Within harmonic phonons (r²SCAN+U, with PBEsol+U's Born charges), As2 H1 Li1 O8 V1 (Pc, monoclinic) (element: O) is found to have a lowest optical phonon frequency at Γ from r2SCAN+U (negative if imaginary) of 70 cm⁻¹, a max. phonon frequency at q = 0 (r2SCAN+U, without NAC) of 2575 cm⁻¹, a lowest vibrational frequency among modes that double the unit cell (r2SCAN with Hubbard U, negative for an unstable mode) of 41 cm⁻¹, a frequency of the most unstable phonon mode from r²SCAN+U (negative, or 0 if all modes are stable) of 0 cm⁻¹, a highest r2SCAN+U phonon frequency of 2665 cm⁻¹ and a ⟨ωph⟩ (r2SCAN+U) of 502 cm⁻¹.
Within harmonic phonons (r²SCAN+U, with PBEsol+U's Born charges), Cu5O2(AsO4)2 (P-1) (element: Cu) is found to have a lowest optical phonon frequency at Γ from r2SCAN+U (negative if imaginary) of 77 cm⁻¹, a max. phonon frequency at q = 0 (r2SCAN+U, without NAC) of 836 cm⁻¹, a lowest vibrational frequency among modes that double the unit cell (r2SCAN with Hubbard U, negative for an unstable mode) of 47 cm⁻¹, a frequency of the most unstable phonon mode from r²SCAN+U (negative, or 0 if all modes are stable) of 0 cm⁻¹, a highest r2SCAN+U phonon frequency of 881 cm⁻¹ and a ⟨ωph⟩ (r2SCAN+U) of 369 cm⁻¹.
Within harmonic phonons (r²SCAN+U, with PBEsol+U's Born charges), Cr8 O21 (P1, triclinic) is found to have a lowest optical phonon frequency at Γ from r2SCAN+U (negative if imaginary) of 32 cm⁻¹, a max. phonon frequency at q = 0 (r2SCAN+U, without NAC) of 1090 cm⁻¹, a lowest vibrational frequency among modes that double the unit cell (r2SCAN with Hubbard U, negative for an unstable mode) of 15 cm⁻¹, a frequency of the most unstable phonon mode from r²SCAN+U (negative, or 0 if all modes are stable) of 0 cm⁻¹, a highest r2SCAN+U phonon frequency of 1095 cm⁻¹ and a ⟨ωph⟩ (r2SCAN+U) of 433 cm⁻¹.
Within harmonic phonons (r²SCAN+U, with PBEsol+U's Born charges), Mg1 Mo2 O4 (Fd3̄m, cubic) is found to have a lowest optical phonon frequency at Γ from r2SCAN+U (negative if imaginary) of 128 cm⁻¹, a max. phonon frequency at q = 0 (r2SCAN+U, without NAC) of 617 cm⁻¹, a lowest vibrational frequency among modes that double the unit cell (r2SCAN with Hubbard U, negative for an unstable mode) of 83 cm⁻¹, a frequency of the most unstable phonon mode from r²SCAN+U (negative, or 0 if all modes are stable) of 0 cm⁻¹, a highest r2SCAN+U phonon frequency of 657 cm⁻¹ and a ⟨ωph⟩ (r2SCAN+U) of 370 cm⁻¹.
Within harmonic phonons (r²SCAN+U, with PBEsol+U's Born charges), Cu2 O5 V1 (Pnnm, orthorhombic) is found to have a lowest optical phonon frequency at Γ from r2SCAN+U (negative if imaginary) of -96 cm⁻¹, a max. phonon frequency at q = 0 (r2SCAN+U, without NAC) of 929 cm⁻¹, a lowest vibrational frequency among modes that double the unit cell (r2SCAN with Hubbard U, negative for an unstable mode) of -85 cm⁻¹, a frequency of the most unstable phonon mode from r²SCAN+U (negative, or 0 if all modes are stable) of -96 cm⁻¹ and a highest r2SCAN+U phonon frequency of 929 cm⁻¹.
Within harmonic phonons (r²SCAN+U, with PBEsol+U's Born charges), gamma-Fe₂WO₆ is found to have a lowest optical phonon frequency at Γ from r2SCAN+U (negative if imaginary) of 39 cm⁻¹, a max. phonon frequency at q = 0 (r2SCAN+U, without NAC) of 848 cm⁻¹, a lowest vibrational frequency among modes that double the unit cell (r2SCAN with Hubbard U, negative for an unstable mode) of 28 cm⁻¹, a frequency of the most unstable phonon mode from r²SCAN+U (negative, or 0 if all modes are stable) of 0 cm⁻¹, a highest r2SCAN+U phonon frequency of 848 cm⁻¹ and a ⟨ωph⟩ (r2SCAN+U) of 377 cm⁻¹.
K2Cu3Ge5O14 (P-1) was studied in harmonic phonons (r²SCAN+U, with PBEsol+U's Born charges), where its lowest optical phonon frequency at Γ from r2SCAN+U (negative if imaginary) equals 68 cm⁻¹, its max. phonon frequency at q = 0 (r2SCAN+U, without NAC) equals 898 cm⁻¹, its lowest vibrational frequency among modes that double the unit cell (r2SCAN with Hubbard U, negative for an unstable mode) equals 31 cm⁻¹, its frequency of the most unstable phonon mode from r²SCAN+U (negative, or 0 if all modes are stable) equals 0 cm⁻¹, its highest r2SCAN+U phonon frequency equals 927 cm⁻¹ and its ⟨ωph⟩ (r2SCAN+U) equals 372 cm⁻¹.
Fe1 O6 V2 (C2/c, monoclinic) was studied in harmonic phonons (r²SCAN+U, with PBEsol+U's Born charges), where its lowest optical phonon frequency at Γ from r2SCAN+U (negative if imaginary) equals 66 cm⁻¹, its max. phonon frequency at q = 0 (r2SCAN+U, without NAC) equals 952 cm⁻¹, its lowest vibrational frequency among modes that double the unit cell (r2SCAN with Hubbard U, negative for an unstable mode) equals -369 cm⁻¹, its frequency of the most unstable phonon mode from r²SCAN+U (negative, or 0 if all modes are stable) equals -369 cm⁻¹ and its highest r2SCAN+U phonon frequency equals 1016 cm⁻¹.
perovskite MnVO3 (Pnma) was studied in harmonic phonons (r²SCAN+U, with PBEsol+U's Born charges), where its lowest optical phonon frequency at Γ from r2SCAN+U (negative if imaginary) equals 85 cm⁻¹, its max. phonon frequency at q = 0 (r2SCAN+U, without NAC) equals 742 cm⁻¹, its lowest vibrational frequency among modes that double the unit cell (r2SCAN with Hubbard U, negative for an unstable mode) equals 80 cm⁻¹, its frequency of the most unstable phonon mode from r²SCAN+U (negative, or 0 if all modes are stable) equals 0 cm⁻¹, its highest r2SCAN+U phonon frequency equals 745 cm⁻¹ and its ⟨ωph⟩ (r2SCAN+U) equals 345 cm⁻¹.
Within harmonic phonons (r²SCAN+U, with PBEsol+U's Born charges), Mg2 Mn1 O8 P2 (P2₁/c, monoclinic) is found to have a lowest optical phonon frequency at Γ from r2SCAN+U (negative if imaginary) of 89 cm⁻¹, a ⟨ωph⟩ (r2SCAN+U) of 484 cm⁻¹, an E_ZPE (r²SCAN+U) of 90.0 meV atom⁻¹, a highest r2SCAN+U phonon frequency of 1183 cm⁻¹ and a harmonic volumetric heat capacity at 298 K (r2SCAN+U) of 2.15 MJ/(m³·K).
Cu3 Mo2 O9 (P1̄, triclinic) was studied in harmonic phonons (r²SCAN+U, with PBEsol+U's Born charges), where its lowest optical phonon frequency at Γ from r2SCAN+U (negative if imaginary) equals 55 cm⁻¹, its ⟨ωph⟩ (r2SCAN+U) equals 370 cm⁻¹, its E_ZPE (r²SCAN+U) equals 68.8 meV atom⁻¹, its highest r2SCAN+U phonon frequency equals 995 cm⁻¹, its RMS displacement of Cu along one axis at 0 K (r2SCAN+U) equals 0.0444 Å and its r2SCAN+U mean force constant of Cu equals 206 N/m.
Within harmonic phonons (r²SCAN+U, with PBEsol+U's Born charges), Cr1 Ga1 O3 (R3̄, rhombohedral) (element: Ga) is found to have a lowest optical phonon frequency at Γ from r2SCAN+U (negative if imaginary) of 181 cm⁻¹, a max. phonon frequency at q = 0 (r2SCAN+U, without NAC) of 701 cm⁻¹, a lowest vibrational frequency among modes that double the unit cell (r2SCAN with Hubbard U, negative for an unstable mode) of 139 cm⁻¹, a frequency of the most unstable phonon mode from r²SCAN+U (negative, or 0 if all modes are stable) of 0 cm⁻¹, a highest r2SCAN+U phonon frequency of 725 cm⁻¹ and a ⟨ωph⟩ (r2SCAN+U) of 407 cm⁻¹.
ZnCrF6 (R-3) was studied in harmonic phonons (r²SCAN+U, with PBEsol+U's Born charges), where its lowest optical phonon frequency at Γ from r2SCAN+U (negative if imaginary) equals 127 cm⁻¹, its max. phonon frequency at q = 0 (r2SCAN+U, without NAC) equals 643 cm⁻¹, its lowest vibrational frequency among modes that double the unit cell (r2SCAN with Hubbard U, negative for an unstable mode) equals 66 cm⁻¹, its frequency of the most unstable phonon mode from r²SCAN+U (negative, or 0 if all modes are stable) equals 0 cm⁻¹, its highest r2SCAN+U phonon frequency equals 717 cm⁻¹ and its ⟨ωph⟩ (r2SCAN+U) equals 299 cm⁻¹.